Simulation summary

zinc blende AlP, -1% biaxial strain in the (110) plane by GFN1-xTB (tight binding) → volume 21.2 Å³/atom
GaP, on the lattice of AlP by PBE+D4 → calculated smallest direct gap 1.578 eV; vs lab value: unstrained GaP (zincblende, F-43m): smallest direct gap = 2.78 eV (300 K)